Calculated properties

B4PAsSb2 in I-42m | SevenNet-l3i5 (machine-learned potential) | bulk modulus B_0 138 GPa
AlGeO3 in P-31m | DFT (PBEsol) | bulk modulus B_0 136 GPa
half-Heusler ScPdBi | DFT (PBEsol) | bulk modulus B_0 98 GPa
AgMg4Zn in Cmmm | hybrid DFT (HSE06) | bulk modulus B_0 47 GPa
Pb3SnTe4 in P4/mmm | DFT (PBEsol) | bulk modulus B_0 45 GPa
BeHgSn2As4 in I-42m | DFT (PBEsol) | bulk modulus B_0 62 GPa
Pd5Pt in P4/mmm | EAM (force field) | bulk modulus B_0 216 GPa
Ag3NiCu2Sn2 in Amm2 | DFT (PBEsol) | bulk modulus B_0 121 GPa
Pt2Cu3 in R-3m | DFT (PBEsol) | bulk modulus B_0 217 GPa
Sc3ZrCu2 in P4/mmm | hybrid DFT (HSE06) | bulk modulus B_0 81 GPa
SrCaNBr in P2/m | DFT-LDA | bulk modulus B_0 61 GPa
Cu2HgCl3I in P1 | GFN1-xTB (tight binding) | bulk modulus B_0 19 GPa
HfTaCu in I4mm | DFT (PBEsol) | bulk modulus B_0 160 GPa
LaIr2Al2 in I4/mmm | DFT (PBEsol) | bulk modulus B_0 126 GPa
Mg2Hg2Te3Se in Cm | SevenNet-0 (machine-learned potential) | bulk modulus B_0 36 GPa
Cs2KIrBr6 in Fm-3m | AM05 | bulk modulus B_0 14 GPa
RbY2TlSe4 in P-6m2 | PET-OMat-S (machine-learned potential) | bulk modulus B_0 36 GPa
LuScGe2O7 in C2 | SevenNet-0+D3(BJ) (machine-learned potential) | bulk modulus B_0 133 GPa
MoPdSe4 in P2_1/c | DFT (r2SCAN) | bulk modulus B_0 107 GPa
W2SiP in P4mm | PET-OMAD-S (machine-learned potential) | bulk modulus B_0 233 GPa
Al6P2AsSb3 in P3m1 | DFT (PBEsol) | bulk modulus B_0 64 GPa
Sc5GaN6 in P2/m | MACE-MPA-0 (machine-learned potential) | bulk modulus B_0 196 GPa
Ba3SrAu2O4I2 in Cm | MACE-MPA-0 (machine-learned potential) | bulk modulus B_0 40 GPa
KSbTe2 in R3m | PET-MAD-S 1.6 (machine-learned potential) | bulk modulus B_0 26 GPa
BaMgPF in P4/nmm | DFT (PBEsol) | bulk modulus B_0 52 GPa
PbFCl-type LaSeF in P4/nmm | PET-MAD-S 1.6 (machine-learned potential) | bulk modulus B_0 81 GPa
ordered InP0.5Sb0.5 in C2/m | DFT (r2SCAN) | bulk modulus B_0 66 GPa
Ba2AgP in R3m | PET-OMat-S (machine-learned potential) | bulk modulus B_0 21 GPa
Ni4In5Sn3 in P-43m | MACE-MPA-0 (machine-learned potential) | bulk modulus B_0 73 GPa
Ti3Ni2Au3 in P-62m | MACE-MPA-0 (machine-learned potential) | bulk modulus B_0 140 GPa
Ti5WSb2 in P-4m2 | PET-OMat-S (machine-learned potential) | bulk modulus B_0 130 GPa
Ti3RePt2 in P4/mmm | DFT (PBEsol) | bulk modulus B_0 221 GPa